DFT results

## LaMgGeSi (I4₁/amd), species: N2
DFT-r2SCAN results
exothermicity of the N₂ uptake reaction: 4.68 eV per molecule
gravimetric N₂ uptake in the first step: 3.8 %